DFT results

| Formula | Space group | Case | Functional | Remark | Result | measured |
|---|---|---|---|---|---|---|
| BaCaZn | P4/nmm | (110) surface, 10.9 Å film | hybrid DFT (HSE06) | - | D(E) averaged from about 0.2 eV below to about 0.2 eV above E_F 0.856 states/eV per atom | - |
| L10 CoNi | - | (1 1 0) face, 6.9 Å film | EAM (force field) | - | surface energy per unit area 2.8 J/m² | - |
| TiRuIrSn | Imm2 | - | r2SCAN+D3(BJ)-ATM | - | D(E) averaged from about 0.4 eV below to about 0.4 eV above E_F 0.324 states/eV per atom | - |
| low-temperature monoclinic bismuth(III) phosphate | - | silicon atom occupying a phosphorus lattice site, 25% Si | TASK | - | net spin magnetic moment per cell 0.997 Bohr magnetons; max. atomic spin moment m_s 0.210 Bohr magnetons | - |
| NaAu3TiTe4 | P-43m, cubic | neutral titanium vacancy, 36-atom cell | DFT (r2SCAN) | doubtful: the moment doesn't fit the electron count, so bands are partly filled on this k-mesh | calculated largest spacing between adjacent energy levels near the Fermi level 0.767 eV; calculated HOMO-LUMO gap 0.000 eV | - |
| TaPt2 | Immm, orthorhombic | neutral hydrogen interstitial, 27-atom cell | WC | - | D(E) averaged from about 0.4 eV below to about 0.4 eV above E_F 0.494 states/eV per atom | - |
| Hf2Co4Ga3 | C2/m, monoclinic | (0 1 0) face, 8.6 Å film | DFT (r2SCAN) | - | surface energy per unit area 1.8 J/m² | - |
| TaSn2S2Se4 | P3m1 | Cl substituting for S (next to 3 Ta), 1 in 8 | r2SCAN+D3(BJ) | doubtful: the average over energy may be far from the value at the Fermi level itself, and can even change the other way | D(E) averaged from about 0.4 eV below to about 0.4 eV above E_F 0.197 states/eV per atom | - |
| Pt2AuCu | R-3m | (10-10) surface, 8.0 Å film | DFT-PBEsol | - | D(E) averaged from about 0.2 eV below to about 0.2 eV above E_F 0.832 states/eV per atom | - |
| CsHO | Pnma | - | DFT (r2SCAN) | - | volume 19 Å³ per atom | - |
| Hf3C2O | C2/m, monoclinic | (1 0 0) face, 4.9 Å film | v2-sregTM | - | WF 3.1 eV | - |
| ZnSe | R3m | (11-20) surface, 9.9 Å film | DFT-PBEsol | - | surface energy per unit area 0.4 J/m² | ZnSe (F-43m): surface energy 0.6 J/m² ((110) face, fracture energy, fracture experiments) |
| Ca2CrTaO6 | C2/m, monoclinic | titanium atom occupying a chromium lattice site, 1 in 4 | N12 | not the ground state | max. atomic spin moment m_s 2.591 Bohr magnetons | - |
| NbPd3 | P63/mmc | - | PET-OMat-S (machine-learned potential) | - | arithmetic mean of the Voigt and Reuss shear moduli 79.18 GPa; E_VRH 208.9 GPa; elastic constant C11 328.4 GPa; elastic constant C12 149.2 GPa; elastic constant C13 113.6 GPa; elastic constant C33 327.3 GPa | - |
| Ga4PAs2Sb | Amm2 | neutral Sb vacancy, 32-atom cell | hybrid DFT (HSE06) | - | calculated largest spacing between adjacent energy levels near the Fermi level 0.578 eV; calculated HOMO-LUMO gap 0.000 eV | - |
| ordered Ca2AgIn0.5Ga0.5 | R-3m, rhombohedral | - | r2SCAN+SOC | - | D(E) averaged from about 0.4 eV below to about 0.4 eV above E_F 0.590 states/eV per atom | - |
| TiPtCuAl | F-43m, cubic | (1 1 0) face, 10.8 Å film | optB88-vdW | - | D(E) averaged from about 0.2 eV below to about 0.2 eV above E_F 0.564 states/eV per atom | - |
| Sc5As2Se2 | Cmce, orthorhombic | lutetium atom occupying a scandium lattice site (next to 4 As and 2 Se), 1 in 20 | DFT (r2SCAN) | - | energy of substitution 0.4 eV | - |
| BaNiGe | - | (001) film, about 8 Å thick (on the ordered crystal's own axes), with Sn for the outermost Ge | TASK | - | D(E) averaged from about 0.2 eV below to about 0.2 eV above E_F 0.666 states/eV per atom | - |
| Ba5Mg | P4/mmm, tetragonal | - | DFT-PBEsol | without LO-TO splitting | highest optical phonon frequency at Γ 160 cm-1 | - |
| ordered AlZrTe0.5Se0.5 | P4mm, tetragonal | - | hybrid DFT (HSE06) | - | calculated energy gap 0.0 eV | - |
| BeCu2Cl4 | I-42m, tetragonal | neutral copper self-interstitial, 35-atom cell | CAM-B3LYP | - | calculated HOMO-LUMO gap 3.880 eV; net spin magnetic moment per cell 1 Bohr magnetons; max. atomic spin moment m_s 0.140 Bohr magnetons | - |
| ordered CaLi4As1.5P0.5 | Pm, monoclinic | - | CAM-B3LYP | - | calculated energy gap 4.3 eV | - |
| W5MoIr5Cu | Pm | V substituting for W (site 5 of 5), 1 in 10 | r2SCAN+SOC | doubtful: it includes the strain energy of another functional's geometry | energy of substitution -0.5 eV | - |